Calculated properties

[HSE06] SrLaNS [R3m], keeping the CaLaNS lattice: computed smallest direct gap = 2.469 eV